Calculated properties

K2CuP (Cmcm)
functional: r2SCAN+rVV10
shear modulus G: 13 GPa
modulus of elasticity in tension: 34 GPa

NaAlTiO4 (Pmc21, #26)
functional: DFT-r2SCAN
shear modulus G: 108 GPa
modulus of elasticity in tension: 267 GPa

Ti4TaC4 (I4/m, #87)
functional: DFT-r2SCAN
shear modulus G: 160 GPa
modulus of elasticity in tension: 389 GPa

V3CP (Cmcm, #63)
functional: DFT-PBEsol
shear modulus G: 127 GPa
modulus of elasticity in tension: 325 GPa

Sr2Ni5Cu12 (R-3m, #166)
functional: DFT-r2SCAN
shear modulus G: 55 GPa
modulus of elasticity in tension: 142 GPa

Pd3Cu5 (Im-3m, #229)
functional: DFT-r2SCAN
shear modulus G: 51 GPa
modulus of elasticity in tension: 139 GPa

Ba2TiOF6 (Cc, #9)
functional: DFT-r2SCAN
shear modulus G: 30 GPa
modulus of elasticity in tension: 77 GPa

GaHf6N3 (P21/m, #11)
functional: DFT-r2SCAN
shear modulus G: 97 GPa
modulus of elasticity in tension: 246 GPa

Ti2Ta2NbC5 (R3m)
functional: DFT-r2SCAN
shear modulus G: 214 GPa
modulus of elasticity in tension: 519 GPa

In2GeSb2 (C2/m)
functional: r2SCAN+rVV10
shear modulus G: 10 GPa
modulus of elasticity in tension: 28 GPa

PbHg2O4 (C2/m, #12)
functional: DFT-r2SCAN
shear modulus G: 33 GPa
modulus of elasticity in tension: 88 GPa

perovskite GdTiO3
functional: DFT-r2SCAN
shear modulus G: 81 GPa
modulus of elasticity in tension: 213 GPa

Mn2VGa (Fm-3m, #225)
functional: DFT-r2SCAN
shear modulus G: 67 GPa
modulus of elasticity in tension: 166 GPa

Mg(NH3)2Cl2 (Imma)
functional: r2SCAN+rVV10
shear modulus G: 12 GPa
modulus of elasticity in tension: 31 GPa

ZnSiAsP (I212121)
functional: r2SCAN+rVV10
shear modulus G: 54 GPa
modulus of elasticity in tension: 134 GPa

Ba2SiS4 (barium thiosilicate) (Pnma, #62)
functional: DFT-r2SCAN
shear modulus G: 16 GPa
modulus of elasticity in tension: 43 GPa